Calculated properties

Within DFT-PBE, Si2CN4 [Aea2, #41] (ε_biax = -2% in the (001) plane) is found to have a calculated energy gap of 4.5 eV.
Within DFT-PBE, Sn3ZnO4 [Amm2] (remark: doubtful: it includes the strain energy of another functional's geometry) is found to have a formation energy per atom of -1.3 eV atom⁻¹.
Within DFT-PBE, InAlPAs [R3m, #160] ([1-100]–[0001] shear strain: +4.5%) is found to have a calculated energy gap of 0.6 eV.
Within PET-OMat-S (machine-learned potential), Hg3S2Se [Imm2] is found to have an atomic volume of 28 Å3/atom.
Within PET-OMat-S (machine-learned potential), CoNi2Al3 intermetallic [P2/m, #10] is found to have an atomic volume of 12 Å3/atom.
Within DFT-PBE, lithium calcium aluminum phosphide (LiCaAlP2) [Pmmm, #47] ((001) in-plane biaxial strain of -2.25%, no out-of-plane cell relaxation) (remark: doubtful) is found to have an elastic strain energy of 7.519 meV atom⁻¹.
Within RPBE, a 2D sheet of PbSTe is found to have a DOS within ~0.2 eV of EF of 1.034 states/eV per atom.
Ga5PAs2Sb2 [R3m, #160] was studied in PET-OMAD-S (machine-learned potential), where its formation energy per atom equals -0.2 eV atom⁻¹.